Task: estimate the HSE06 result for As on Si's site near the interface of SiO2 on Si0.75Ge0.25(001) strained to Si (site in the amorphous SiO2 film, 1.2 Å off interface 1, CN = 4 (O)) (remark: one site in one model; includes a wider rearrangement of the stack; the defect moves or rebonds away from this site; this method missed its lab check).
Answer: transition level above valence band of Si0.75Ge0.25 (0/-1) 0.34 eV, transition level below conduction band of Si0.75Ge0.25 (0/-1) 0.58 eV, transition level above valence band of amorphous SiO2 (0/-1) 4.16 eV and transition level below conduction band of amorphous SiO2 (0/-1) 3.32 eV